Computed values

We ran r2SCAN+rVV10 shifted to the HSE06 gap on Rb5Au3O2 in Pbam and found that its refractive index at 589 nm (along a) is 2.18, its refractive index at 589 nm (along b) is 2.18 and its refractive index at 589 nm (along c) is 2.13.